Calculated properties

Formula  Space group  System  Theory  Remark  Result
SrNiGe2 (100)  Cmmm  thickness t = 6.2 Å  PBEsol  -  work function 3.73 eV
SrLaIr2Ge4  Amm2  (010) surface, 11.0 Å film  r2SCAN  -  work function 3.75 eV
Cs2Na2LiBr5  C2/m  -  WC  doubtful  hole mass (harmonic mean over directions) 1.964 m_e
Ca2MgSe3 (100)  Immm  thickness t = 4.0 Å  PBEsol+D3(BJ)  doubtful: it includes the strain energy of another functional's geometry  surface energy 0.90 J/m²
C15 NbCo2  Fd-3m  -  PBEsol+DMFT  -  largest lasting moment of a d shell in the paramagnet 0.250 μB; largest instantaneous moment of a d shell 1.755 μB
SrCO3 (110)  Ama2  thickness t = 8.0 Å  r2SCAN  -  surface energy 0.48 J/m²
NbCoP  P-62m  -  r2SCAN  -  density of states within about 0.2 eV of the Fermi level 0.699 states/eV per atom
Y4Ru2Ag  -  thin film exposing the (0001) face, about 8 Å thick, orientation given in the ordered crystal's axes, with lanthanum in place of the outermost yttrium  r2SCAN  -  work function 2.20 eV
CdHg2STe2  Imm2  -  HSE06  -  calculated widest gap near the Fermi level 0.288 eV; calculated gap between filled and empty levels 0.288 eV
Ti5Ge2Si  Fmmm  neutral Ge vacancy, 32-atom cell  PBEsol  -  density of states within about 0.4 eV of the Fermi level 1.108 states/eV per atom
Al2BAs3  I-4m2  gallium replacing boron, 1 out of 5  DD-RSH-CAM  -  calculated widest gap near the Fermi level 1.713 eV; calculated gap between filled and empty levels 1.713 eV
ScSbSe  -  thin film exposing the (110) face, about 11 Å thick, orientation given in the ordered crystal's axes, with indium in place of the outermost scandium  r2SCAN  -  density of states within about 0.2 eV of the Fermi level 0.449 states/eV per atom
MgCuInTe3 (010)  Cm  thickness t = 4.4 Å  HSE06  -  ionization energy 5.64 eV
Pt4Ni3Ga  I4/mmm  -  r2SCAN  doubtful; without LO-TO splitting  highest zone-center phonon 243 cm⁻¹
Sc3RhNi2 (110)  P4/mmm  thickness t = 6.6 Å  LDA  doubtful: it includes the strain energy of another functional's geometry  surface energy 1.84 J/m²
MgCu2GeO4  I-4  -  r2SCAN  -  volume 11.8 Å³ per atom